Calculated properties

Q: What does r²SCAN give for Li2Mg3PuO6 [C2/m, no. 12]?
A: The formation energy is -2.81 eV per atom.

Q: What does r²SCAN give for Na2MnN2 [Ibam, no. 72]?
A: The formation energy is -0.38 eV per atom.

Q: What does r²SCAN give for Zr10CuSn7 [P-31m, no. 162]?
A: The formation energy is -0.64 eV per atom.

Q: What does r2SCAN+rVV10 give for C4H10NO5P [P-1]?
A: The formation energy is -0.70 eV per atom.

Q: What does r2SCAN+U give for LiMnVF6 [P321, no. 150]?
A: The formation energy is -3.13 eV per atom.

Task: estimate the r²SCAN result for Ti5AuIn4 [P4/mmm, no. 123].
Answer: formation energy -0.30 eV per atom

Q: What does r2SCAN+rVV10 give for C15H18ClF2NO [C2, no. 5]?
A: The formation energy is -0.24 eV per atom.

Q: What does r2SCAN+rVV10 give for CaSb2 [P2_1/m, no. 11]?
A: The formation energy is -0.73 eV per atom.

Task: estimate the r²SCAN result for Zr2AuGa3 [Cm, no. 8].
Answer: formation energy -0.65 eV per atom

Task: estimate the r2SCAN+rVV10 result for Tl3Ba2PaS6 [C2/m, no. 12].
Answer: formation energy -1.56 eV per atom

Q: What does r2SCAN+rVV10 give for Cs4CeAc3S8 [R-3m]?
A: The formation energy is -2.17 eV per atom.

Task: estimate the r²SCAN result for Sr3Pd2Zn4 [C2/m, no. 12].
Answer: formation energy -0.45 eV per atom

Task: estimate the r²SCAN result for BaY(BO3)2 [C2/c, no. 15].
Answer: formation energy -2.94 eV per atom

Task: estimate the r²SCAN result for LaIrPtSi2 [P4/nmm].
Answer: formation energy -1.19 eV per atom

Q: What does r²SCAN give for Y2ZnPdO6 [P2_1/c, no. 14]?
A: The formation energy is -2.45 eV per atom.

Q: What does r²SCAN give for CsBa2PuO5 [Immm, no. 71]?
A: The formation energy is -2.85 eV per atom.